According to revPBE, a substitutional antimony impurity at the tin site (site 2 of 2) in ordered Sn0.2Ge0.2Si0.6 [R3m, no. 160] (sublattice concentration 1/6) (remark: doubtful) has a DOS within ~0.4 eV of EF of 0.149 states/eV per atom. At the r²SCAN+rVV10 level, a substitutional chlorine impurity at the selenium site (site 4 of 4) in ordered W0.75Mo0.25SSe [Cm, no. 8] (doped with 12.5% chlorine) shows a calculated largest eigenvalue gap in the neighborhood of the Fermi level of 0.503 eV and a calculated ε(lowest unoccupied) − ε(highest occupied) of 0.000 eV. At the HSE06@PBE level, the (11-20) surface of Ge3Si [R3m] (9.8 Å film, hydrogen-capped) shows a conduction band minimum below the vacuum level of 3.13 eV. At the PBEsol level, CuSn4 [Ccce, no. 68] shows a formation energy per atom of -0.03 eV/atom. According to MACE-MPA-0 (machine-learned potential), TaZrNb2W2 [Pmma, no. 51] has a V/N of 18.8 Å³ per atom. According to PBE, GaAlO3 [Cm, no. 8] has a formation energy per atom of -2.38 eV/atom. According to PBE+D3(BJ), a two-dimensional structure of ordered GaTe0.5Se0.5 [R3m, no. 160] (2 monolayers) has a mean NN distance of 2.513 Å, a thickness d from the bottommost to the topmost atom of 12.98 Å and an average spacing between adjacent layers of 8.079 Å. At the r2SCAN level, ThGaSi [I-4m2] shows a V/N of 21.4 Å³ per atom.